HfSTe, freestanding sheet, two monolayers stacked with a 180° twist, tellurium above hafnium by DFT (LDA) → electronic DOS in a window of about ±0.2 eV centered on the Fermi energy 0.260 states/eV per atom, binding energy per unit area between the two layers 0.169 J m⁻²
TiSSe, sheet by vdW-DF-cx → electronic DOS in a window of about ±0.2 eV centered on the Fermi energy 0.256 states/eV per atom
NbOS, freestanding sheet, two monolayers stacked with a 180° twist, oxygen above niobium by DFT (LDA) → electronic DOS in a window of about ±0.2 eV centered on the Fermi energy 1.175 states/eV per atom
TaS2, freestanding sheet, bilayer, 0° twist, S over deeper-lying S by DFT (LDA) → electronic DOS in a window of about ±0.2 eV centered on the Fermi energy 0.494 states/eV per atom, binding energy per unit area between the two layers 0.316 J m⁻²
NbS2, freestanding sheet by DFT (LDA) → electronic DOS in a window of about ±0.2 eV centered on the Fermi energy 0.853 states/eV per atom